DFT results

a-InGaZnO (In:Ga:Zn = 2:1:1), O atom (bonded to 3 In; to 3 In and 1 Ga without the defect; 3.76 Å from the defect) at an O vacancy (charge +2; the missing O was bonded to 3 In and 1 Ga; nearest metals In at 2.2 Å, In at 2.3 Å, Ga at 2.4 Å, In at 2.5 Å and In at 3.3 Å)
functional: r²SCAN
remark: not checked against measurements; a learned potential made the glass; without the cell's charged background, about 0.2 eV higher per unit of positive charge; with the core hole its sign may differ
initial-state O 1s binding energy relative to the average for oxygen in the defect-free film: -0.27 eV
initial-state O 1s core-level binding energy shift relative to the same atom in the defect-free structure: 0.08 eV

short-circuited W(110)/ZrO2(001)/W(110) capacitor with a polar Pca2_1 film, 8 cation planes thick, bcc W strained to fit the film, abrupt single-domain model, polarization counted from cubic fluorite, with 1/2 O removed for each outermost cation at its top interface, at the top electrode
functional: RPBE on r2SCAN+rVV10 geometries
remark: the same calculation in r2SCAN+rVV10 missed its lab check; includes any change in the interface's bonding
Φ_n(P away from electrode) − Φ_n(P toward electrode): 0.03 eV

first intermediate along the pathway for F⁻-induced breaking of the Si-N bond of the SiNₓ model cluster Si(NH2)2(OH)-NHSiH3 in water, 4 further explicit waters, etchant at 1 mol/L, associative path; at this point: adduct
functional: ωB97M-V/SMD//B3LYP-D4
Si-N WBO (bond to leaving group): 0.73
net atomic charge of the silicon centre from intrinsic atomic orbitals: 1.78 e
intrinsic atomic orbital (IAO) charge of the departing nitrogen: -1.18 e
Wiberg bond order of the new Si–F bond: 0.39

2H-WSe2, Vac_{Se}-Nb_{W} associate, 2H polytype, at the measured lattice, charge -1, atom: Nb with 5 Se at 2.54 to 2.57 Å and 4 W at 3.11 to 3.27 Å, part of the defect
functional: r2SCAN ΔSCF
remark: such values missed their lab check, which had only other elements
Nb 3d BE shift referenced to the niobium-on-tungsten defect with charge -1: 0.09 eV
Nb 3d initial-state CLS vs. Nb_W (q = -1): 0.13 eV
Nb 3d XPS shift due to final-state effects (referenced to niobium substituting for tungsten in the -1 charge state): -0.04 eV

hydroxyl-covered (0001) face of alpha-Al2O3 with 15.3 bridged OH groups/nm², band of the O-H stretch of weakly hydrogen-bonded OH bonded to two Al (the higher in wavenumber of 2 such; one mode per cell) at the reacting site after the step O-SiMe3* + Al2Me6 → O-Al2Me5* + SiMe4 (earlier: SiMe3(NMe2) binds at O-H and loses NMe2 as HNMe2), 1.4 nm² cell
functional: PBEsol
remark: not checked against measurements; the product may have lower forms
IR intensity per cell with the field normal to the surface: 26 km/mol

wurtzite AlN (P6_3mc), Ti_{Al}-Be_{Al} associate, charge +1, spin 1/2, about Cs symmetry, nucleus: N with 3 Al at 1.89 Å, with the most spin
functional: HSE06
N_p↑ − N_p↓ in the atom's PAW sphere: 0.489 electrons

Hf0.5Zr0.5O2 on SiO2 (both amorphous), O vacancy (charge 0; 5.6 Å into the amorphous Hf0.5Zr0.5O2 from the interface; nearest its centre are Zr at 2.0 Å, Zr at 2.1 Å and O at 2.3 Å) in a stack
functional: PBEsol on HSE06 geometries
remark: atoms' shifts narrowly missed their lab check; one small model of the interface; includes a wider rearrangement of the stack
initial-state contribution to the defect-induced Zr 3d binding-energy shift of an atom 2.0 Å from the defect's center: -0.56 eV
initial-state contribution to the defect-induced Zr 3d binding-energy shift of an atom 2.1 Å from the defect's center: -0.47 eV
initial-state contribution to the defect-induced O 1s binding-energy shift of an atom 2.3 Å from the defect's center: 0.16 eV
initial-state contribution to the defect-induced Zr 3d binding-energy shift of an atom 2.3 Å from the defect's center: -0.14 eV
initial-state contribution to the defect-induced O 1s binding-energy shift of an atom 2.6 Å from the defect's center: 0.03 eV
defect-induced initial-state O 1s binding-energy shift for one atom 2.7 Å from the defect center (lower-valued of 2 site types at that distance): -0.15 eV

ZrO2 glass, reaction Zr-O + H2S → Zr-SH + H-O of one molecule with one Zr-O bond, at one 2.04 Å bond picked as typical, with the attacked Zr bonded to 6 O, and the leaving O to 3 Zr at angles of 106° and 142° to the bond, at the transition state
functional: r2SCAN+rVV10
remark: a learned potential made the glass; other bonds change too; the attacked bond doesn't fully break
wavenumber of the imaginary mode with the remaining glass immobilised: 422 cm⁻¹
Zr(attacked)–O(leaving) distance: 2.15 Å
distance of the molecule's sulfur atom from the attacked zirconium atom: 2.84 Å
distance between the S of the molecule and the transferred H: 1.45 Å
distance of the transferred hydrogen atom from the leaving oxygen atom: 1.41 Å

beta-Ga2O3, Li_{Ga}-Be_{Ga} associate, charge 0, spin 1/2, on the Ga site with 4 O at a mean 1.84 Å and the Ga site with 4 O at a mean 1.84 Å, about C1 symmetry, nucleus: Ga with 6 O at 1.94 to 2.09 Å, 3.23 Å from the atom with the most spin
functional: DD-PBE0 on HSE06 geometries
⁶⁹Ga quadrupole coupling constant: -20.4 MHz
site spin magnetisation (Voronoi-cell integration): -0.003 electrons

C (Fd-3m), C_{i}, charge +1, D2 but nearly D2d symmetry
functional: RPBE at r2SCAN's lattice
carbon–carbon bond distance (shortest in the defect centre): 1.288 Å

bare Pt(111), S atom (bonded to H and C, and to Pt of the surface) of intact adsorbed EtSH, coverage 0.94 per nm²
functional: RPBE ΔSCF on r2SCAN+rVV10 geometries
remark: its lab check passed, but had no case like this
S 2p3/2 BE (vs. E_F, one-point calibration to experiment): 163.49 eV

substitutional titanium on the tungsten sublattice of an unsupported 2H-WS2 monolayer at 2% tensile biaxial strain
functional: r2SCAN+rVV10
remark: such values missed their lab check
trap level E_t − E_v (1-/2-): 1.67 eV
trap depth E_c − E_t (1-/2-): -0.20 eV
CTL (-1/-2) w.r.t. vacuum: -4.14 eV